Calculated properties

[rev-vdW-DF2//r2SCAN+rVV10] H-terminated Si(111) except at the reaction site, reaction Ge2H6(g) → Ge2H5* + H* (dissociative adsorption) at two neighbouring top atoms (bare Si and bare Si), 1.15 nm² cell (remark: r2SCAN+rVV10 missed its lab check on barriers): activation barrier (from the adsorbed state) = 0.09 eV, transition-state energy (relative to the separated reactants) = -0.52 eV, reverse barrier = 2.24 eV
[rev-vdW-DF2//r2SCAN+rVV10] α-cristobalite SiO2(101) slab terminated by 4.9 single Si–OH groups per nm² of surface, etch step (*O)Si(OH)3 + H3PO4(g) → *OH + Si(OH)3(OPO(OH)2)(g) (H3PO4 breaking the last Si-O back bond; once the site has reacted with 2 H2O), 1.63 nm² cell (remark: r2SCAN+rVV10 missed its lab check on barriers): activation barrier (from the adsorbed state) = 1.82 eV, transition-state energy (relative to the separated reactants) = 0.54 eV